Simulation summary

Compound & System & Method & Deformation energy, E_def, of the 2D sheet [eV] \\
\hline
one Ni atom on defective free-standing monolayer 1H-MoS2 (a single V_S in the upper face) under 4% biaxial tension & at the transition state for passing through & r2SCAN+rVV10 & 1.95 \\
one rhodium atom on an unsupported 1T-SnS2 monolayer with two sulfur vacancies, one on each side, at the closest possible distance & at the transition state for passing through & r2SCAN+rVV10 & 1.58 \\
lone Mn atom on a substrate-free pristine 1H-NbS2 single layer & at the transition state for passing through & rev-vdW-DF2 & 3.04 \\
single K atom on suspended single-layer 1H-MoS2 with one V_S in the top face & at the transition state for passing through & r2SCAN+rVV10 & 7.02 \\